Calculated properties

Crystal & Space group & Method & Result \\
\hline
Co2PdPt3 & P4/mmm & DFT (r2SCAN) & interband part of Im ε(ω) at a photon energy of 3 eV 13; interband part of Im ε(ω) at a photon energy of 5 eV 5.5 \\
Co2Te3Se & C2/m & r2SCAN+rVV10 & interband part of Im ε(ω) at a photon energy of 0.5 eV 35; interband part of Im ε(ω) at a photon energy of 0.75 eV 28; interband part of Im ε(ω) at a photon energy of 1 eV 26; interband part of Im ε(ω) at a photon energy of 1.25 eV 23; interband part of Im ε(ω) at a photon energy of 1.5 eV 18; interband part of Im ε(ω) at a photon energy of 2 eV 19 \\
CaZn3Ga2 & C2/m & DFT (r2SCAN) & interband part of Im ε(ω) at a photon energy of 3 eV 18; interband part of Im ε(ω) at a photon energy of 5 eV 4.8 \\
copper sulfide Cu$_{9}$S$_{5}$ & R$\bar{3}$m & DFT (r2SCAN) & interband part of Im ε(ω) at a photon energy of 0.5 eV 16; interband part of Im ε(ω) at a photon energy of 0.75 eV 3.7; interband part of Im ε(ω) at a photon energy of 1 eV 2.3; interband part of Im ε(ω) at a photon energy of 1.25 eV 1.5; interband part of Im ε(ω) at a photon energy of 1.5 eV 0.61; interband part of Im ε(ω) at a photon energy of 2 eV 5.3 \\
Y-Ag-Zn compound YAg$_{4}$Zn & C2/m & DFT (r2SCAN) & interband part of Im ε(ω) at a photon energy of 0.5 eV 91; interband part of Im ε(ω) at a photon energy of 0.75 eV 56; interband part of Im ε(ω) at a photon energy of 1 eV 35; interband part of Im ε(ω) at a photon energy of 1.25 eV 26; interband part of Im ε(ω) at a photon energy of 1.5 eV 21; interband part of Im ε(ω) at a photon energy of 2 eV 17 \\
gold zinc antimonide Au$_{2}$ZnSb & C2/m & DFT (r2SCAN) & interband part of Im ε(ω) at a photon energy of 3 eV 8.5; interband part of Im ε(ω) at a photon energy of 5 eV 5.3 \\
Pd8Bi2Sb & Immm & DFT (r2SCAN) & interband part of Im ε(ω) at a photon energy of 0.5 eV 84; interband part of Im ε(ω) at a photon energy of 0.75 eV 51; interband part of Im ε(ω) at a photon energy of 1 eV 31; interband part of Im ε(ω) at a photon energy of 1.25 eV 27; interband part of Im ε(ω) at a photon energy of 1.5 eV 24; interband part of Im ε(ω) at a photon energy of 2 eV 17 \\
barium calcium zinc germanide BaCa$_{2}$Zn$_{2}$Ge$_{2}$ & R$\bar{3}$m & DFT (r2SCAN) & interband part of Im ε(ω) at a photon energy of 0.5 eV 9.8; interband part of Im ε(ω) at a photon energy of 0.75 eV 15; interband part of Im ε(ω) at a photon energy of 1 eV 17; interband part of Im ε(ω) at a photon energy of 1.25 eV 12; interband part of Im ε(ω) at a photon energy of 1.5 eV 9.4; interband part of Im ε(ω) at a photon energy of 2 eV 16 \\
Ti-Ta-Mn-Co compound TiTaMnCo & F$\bar{4}$3m & DFT (r2SCAN) & interband part of Im ε(ω) at a photon energy of 3 eV 26; interband part of Im ε(ω) at a photon energy of 5 eV 16 \\
silver hafnium sulfide Ag$_{3}$HfS$_{4}$ & P$\bar{4}$3m & r2SCAN+rVV10 & interband part of Im ε(ω) at a photon energy of 0.5 eV 3.7; interband part of Im ε(ω) at a photon energy of 0.75 eV 0.07; interband part of Im ε(ω) at a photon energy of 1 eV 0.01; interband part of Im ε(ω) at a photon energy of 1.25 eV 1.0; interband part of Im ε(ω) at a photon energy of 1.5 eV 2.7; interband part of Im ε(ω) at a photon energy of 2 eV 0.27 \\
Sc8Ge3AsTe4 & R-3m & DFT (r2SCAN) & interband part of Im ε(ω) at a photon energy of 0.5 eV 0.61; interband part of Im ε(ω) at a photon energy of 0.75 eV 2.4; interband part of Im ε(ω) at a photon energy of 1 eV 8.3; interband part of Im ε(ω) at a photon energy of 1.25 eV 13; interband part of Im ε(ω) at a photon energy of 1.5 eV 16; interband part of Im ε(ω) at a photon energy of 2 eV 14 \\
Mn-Au-Al compound MnAuAl$_{2}$ & P4/mmm & DFT (r2SCAN) & interband part of Im ε(ω) at a photon energy of 0.5 eV 17; interband part of Im ε(ω) at a photon energy of 0.75 eV 15; interband part of Im ε(ω) at a photon energy of 1 eV 19; interband part of Im ε(ω) at a photon energy of 1.25 eV 23; interband part of Im ε(ω) at a photon energy of 1.5 eV 23; interband part of Im ε(ω) at a photon energy of 2 eV 17 \\
Sr-Ca-Ag compound SrCa$_{2}$Ag$_{3}$ & P4/mmm & DFT (r2SCAN) & interband part of Im ε(ω) at a photon energy of 3 eV 4.6; interband part of Im ε(ω) at a photon energy of 5 eV 2.9 \\
Ti5GaAl2 & I4/mmm & DFT (r2SCAN) & interband part of Im ε(ω) at a photon energy of 0.5 eV 63; interband part of Im ε(ω) at a photon energy of 0.75 eV 54; interband part of Im ε(ω) at a photon energy of 1 eV 51; interband part of Im ε(ω) at a photon energy of 1.25 eV 31; interband part of Im ε(ω) at a photon energy of 1.5 eV 27; interband part of Im ε(ω) at a photon energy of 2 eV 17 \\
lanthanum palladium antimonide LaPd$_{2}$Sb$_{2}$ & I4/mmm & DFT (r2SCAN) & interband part of Im ε(ω) at a photon energy of 0.5 eV 22; interband part of Im ε(ω) at a photon energy of 0.75 eV 42; interband part of Im ε(ω) at a photon energy of 1 eV 31; interband part of Im ε(ω) at a photon energy of 1.25 eV 21; interband part of Im ε(ω) at a photon energy of 1.5 eV 16; interband part of Im ε(ω) at a photon energy of 2 eV 16 \\
cesium rubidium silver chloride CsRbAgCl$_{4}$ & Cmcm & r2SCAN+rVV10 & interband part of Im ε(ω) at a photon energy of 0.5 eV 14; interband part of Im ε(ω) at a photon energy of 0.75 eV 5.1; interband part of Im ε(ω) at a photon energy of 1 eV 0.85; interband part of Im ε(ω) at a photon energy of 1.25 eV 0.39; interband part of Im ε(ω) at a photon energy of 1.5 eV 0.56; interband part of Im ε(ω) at a photon energy of 2 eV 0.71 \\